Q: What does rev-vdW-DF2 give for substitutional Mo at the Ti site 3.1 Å below the Si/Ti-terminated TiSi(210) surface (axes b < c < a)?
A: The height of Mo above the clean surface's top atoms is -3.14 Å, the displacement of Mo from the lattice site is 0.03 Å, the distance from Mo to the nearest Si is 2.56 Å, the distance from Mo to the nearest Ti is 2.90 Å, the Bader charge of Mo is 0.14 e and the largest displacement of a host atom is 0.10 Å.

Task: estimate the rev-vdW-DF2 result for Mo in place of one N atom 0.8 Å below the N-terminated ε-TaN(10-11) surface (Mo relaxes off the site).
Answer: height of Mo above the clean surface's top atoms 0.36 Å, displacement of Mo from the lattice site 1.28 Å, distance from Mo to the nearest N 2.16 Å, distance from Mo to the nearest Ta 2.54 Å, Bader charge of Mo -0.25 e and largest displacement of a host atom 0.19 Å